Simulation summary

Formula, Space group, Case, Method, Calculated lowest direct bandgap [eV]
MgZn2S3, P3m1, "+1% biaxial strain in the (0001) plane, other dimensions held", DD-r2SCANH, 4.073
ordered Cs0.5Rb0.5H2N, #6, (001) plane strained biaxially by +1.5%, LAK, 2.398
ordered Sc0.5In0.25Al0.25N, #10, "[100] axis strained by +3.6%, remaining dimensions unchanged", HSE, 2.706
TlCs4Cl5, #79, +2.4% uniaxial deformation along [100], r²SCAN, 4.711
ordered Mg0.5Zn0.5Te, #156, -, HSE, 2.241
Cd3Te2Cl2, I213, -, r²SCAN, 2.129
MgCN2, #166, -, MS1, 5.132
SnAl2ZnO6, #146, -, DD-r2SCANH, 5.969